Simulation summary

Sr3Au4Al2 (C2/m), neutral Sr interstitial, 27-atom cell by HSE -> DOS near E$_{F}$ (about ±0.4 eV) 0.451 states/eV per atom
VPt$_{2}$S$_{6}$ (P-3m1), $\mathrm{Fe_{V}}$, on 1 of 4 sublattice sites by EV93 -> DOS near E$_{F}$ (about ±0.4 eV) 0.348 states/eV per atom, spin polarization near E$_{F}$ 31.06 %, net magnetic moment of the simulation cell (spin only) 5.686 μB, highest spin moment of any atom 2.590 μB
Rb$_{2}$LiVF$_{6}$ (Fm-3m), $\mathrm{Ti_{V}}$, on 1 of 4 sublattice sites by GGA-PBEsol (remark: doubtful: the cell isn't fully relaxed) -> DOS near E$_{F}$ (about ±0.4 eV) 0.427 states/eV per atom, spin polarization near E$_{F}$ 92.71 %, net magnetic moment of the simulation cell (spin only) 7 μB, highest spin moment of any atom 1.634 μB
HfMoSi (P31m), $\mathrm{W_{Mo}}$, on 1 of 9 sublattice sites by GGA-PBEsol -> DOS near E$_{F}$ (about ±0.4 eV) 0.847 states/eV per atom
W$_{3}$Ge (Pm-3n), $\mathrm{H_{i}}^{×}$, calculated in a cell of 32 atoms by r²SCAN -> DOS near E$_{F}$ (about ±0.4 eV) 0.433 states/eV per atom
TaTcIrAl (F-43m), Nb substituting for Ta, 12.5% Nb by MN15-L -> DOS near E$_{F}$ (about ±0.4 eV) 0.062 states/eV per atom
Sn$_{5}$Te$_{6}$ (C2/m), $\mathrm{P_{Te}}$ (site 1 of 3), on 1 of 18 sublattice sites by r2SCAN+rVV10 -> DOS near E$_{F}$ (about ±0.4 eV) 0.490 states/eV per atom
TiNb$_{5}$Mo$_{4}$Co$_{2}$ (I4mm) by HISS -> DOS near E$_{F}$ (about ±0.4 eV) 0.565 states/eV per atom
TiNb4C4 (I4/m), neutral Ti vacancy, 36-atom cell by GGA-PBEsol -> DOS near E$_{F}$ (about ±0.4 eV) 0.345 states/eV per atom
MgAg$_{6}$Bi (P-6m2), $\mathrm{V_{Ag}}^{×}$ (site 2 of 2), calculated in a cell of 24 atoms by r²SCAN -> DOS near E$_{F}$ (about ±0.4 eV) 0.321 states/eV per atom
Rh$_{3}$Al$_{2}$Pt$_{22}$ (Fmm2), intermediate pair configuration by r²SCAN -> DOS near E$_{F}$ (about ±0.4 eV) 1.102 states/eV per atom, binding energy E$_{b}$ of the defect pair (negative for attraction) 0.038 eV
gamma-pentaniobium trisilicide, $\mathrm{Cd_{Nb}}$ (8-fold site), on 1 of 20 sublattice sites by SCAN+rVV10 -> DOS near E$_{F}$ (about ±0.4 eV) 0.626 states/eV per atom
Co$_{2}$NiAgAl$_{4}$ (Cmmm), $\mathrm{Al_{Ni}}^{×}$, calculated in a cell of 32 atoms by AM05 -> DOS near E$_{F}$ (about ±0.4 eV) 0.484 states/eV per atom
CrMoPt$_{6}$ (P-6m2) by LDA (VWN) -> DOS near E$_{F}$ (about ±0.4 eV) 1.127 states/eV per atom, spin polarization near E$_{F}$ 30.43 %, highest spin moment of any atom 2.695 μB
Ir3Co (Pmmm), neutral Ir vacancy (next to 4 Co and 8 Ir), 32-atom cell by N12 -> DOS near E$_{F}$ (about ±0.4 eV) 1.287 states/eV per atom, spin polarization near E$_{F}$ -7.82 %, net magnetic moment of the simulation cell (spin only) 9.488 μB, highest spin moment of any atom 1.179 μB
MgLa$_{2}$Cu$_{3}$Zn$_{4}$ (P-4m2) by HSE -> DOS near E$_{F}$ (about ±0.4 eV) 0.616 states/eV per atom
Nb$_{3}$W$_{2}$Mo$_{2}$ (Fmmm) by HISS -> DOS near E$_{F}$ (about ±0.4 eV) 0.532 states/eV per atom
SrCaPd$_{2}$CuGe$_{3}$ (P1) by HSE -> DOS near E$_{F}$ (about ±0.4 eV) 0.395 states/eV per atom, ΔH$_{mix}$ relative to Ca$_{2}$Pd$_{2}$CuGe$_{3}$ (Amm2) and Sr$_{2}$Pd$_{2}$CuGe$_{3}$ (Amm2) 3.800 meV atom⁻¹
4Hb-TaSe2 (P63/mmc), Ge substituting for Se (site 1 of 2), 1 in 24 by HSE12s -> DOS near E$_{F}$ (about ±0.4 eV) 0.449 states/eV per atom
CsCl-type ruthenium aluminide, $\mathrm{Mo_{Ru}}$, on 1 of 16 sublattice sites by MS1 -> DOS near E$_{F}$ (about ±0.4 eV) 0.609 states/eV per atom
DyAgCu4 (F-43m), In substituting for Ag, 1 in 4 by PBEsol+SOC -> DOS near E$_{F}$ (about ±0.4 eV) 1.154 states/eV per atom, net magnetic moment of the simulation cell (spin only) 18.97 μB, highest spin moment of any atom 4.589 μB, maximum absolute local orbital moment 2.813 μB
Ti4AuC2Sb (P-6m2), neutral Au-on-Sb antisite, 32-atom cell by GGA-PBEsol -> DOS near E$_{F}$ (about ±0.4 eV) 0.614 states/eV per atom
Ru$_{3}$CuAl$_{6}$ (Amm2) by HSE -> DOS near E$_{F}$ (about ±0.4 eV) 0.258 states/eV per atom
FeGa$_{5}$ (I4/mcm), $\mathrm{Zn_{Ga}}$ (2-fold site), on 1 of 20 sublattice sites by HSE -> DOS near E$_{F}$ (about ±0.4 eV) 0.304 states/eV per atom, spin polarization near E$_{F}$ -29.85 %, highest spin moment of any atom 2.708 μB